DFT-r2SCAN predicts that Zr₃CN₂ (P6̄m2) has a lattice constant a of 3.221 Å and a c lattice constant of 16.59 Å.
DFT-r2SCAN gives the (110) surface plane of PtLa (Fm3̄m) (4.2 Å film) a specific surface energy of 0.99 J/m2.
rev-vdW-DF2 gives the (101̄0) surface plane of CuRh₃Ti₂ (P3̄m1) (7.4 Å film) an E_vac − E_F of 4.26 eV.
r2SCAN+D4 gives a Baᵢ[0] center in SrBa₂B₂O₆ (C2/m) (33-atom cell, from the pure elements) (remark: doubtful: it includes the strain energy of another functional's geometry) a defect formation enthalpy ΔH_f of 4.78 eV.
DFT-r2SCAN gives the (100) surface plane of MgSrGe (Pnma) (3.9 Å film) an avg. NN distance r_NN of 2.965 Å, a z_max − z_min of the slab's atomic positions of 2.767 Å and a separation of the closest pair of atoms of 2.803 Å.
DFT-HSE06 predicts that a Ni_Pb center in pyrite-type PbO₂ (1 in 8) (remark: doubtful: it includes the strain energy of another functional's geometry) has a substitutional energy of 2.13 eV.
PET-OMat-S (machine-learned potential) gives the (101) surface plane of CoRhTa₄ (P4/mcc) (7.8 Å film) a specific surface energy of 2.44 J/m2.
r2SCAN+rVV10 gives AgRbO₂ (Cmcm) (remark: doubtful: it relaxed to a cell whose proportions differ from the given one's by over 8%) an average volume per atom of 20.2 Å3/atom.